Calculated properties

crystal; system; theory; remark; ΔE_ads relative to the clean surface (positive = weaker adsorption) [eV]
Al(CH3)2Cl on θ-CuAl2(001), Al-terminated, precovered with dmap at 2.2 nm⁻²; 1.83 nm² cell, dmap: 1-dimethylamino-2-propoxide; RPBE//rev-vdW-DF2; "the same calculation in rev-vdW-DF2 missed its lab check on clean surfaces; the surface itself rearranges; the clean surface's cell may differ in width; it binds differently on the clean surface"; 0.16
CH3CH2I(ads) on Cl-precovered Mo(110) with an Cl areal density of 8.9 × 10^14 cm⁻²; in-plane cell area 1.12 nm²; RPBE//rev-vdW-DF2; "the same calculation in rev-vdW-DF2 missed its lab check on clean surfaces; it binds differently on the clean surface"; 0.78
H2O/Ir(111) with 1.9 EtCp nm⁻² preadsorbed; in-plane cell area 1.61 nm²; rev-vdW-DF2; "this method missed its lab check on clean surfaces; the clean surface's cell may differ in width; it binds differently on the clean surface"; 0.04
SiH3CH3 on Ni-terminated δ-Ni2Si(100) (b < a < c setting) with 13.4 Si nm⁻² preadsorbed; in-plane cell area 1.05 nm²; rev-vdW-DF2; "this method missed its lab check on clean surfaces; it may split as it lands; it binds differently on the clean surface"; 1.41